DFT results

PBEsol run on Rb2Sn2O5 (space group P4/mmm) finished: density of states within about 0.2 eV of the Fermi level = 0.093 states/eV per atom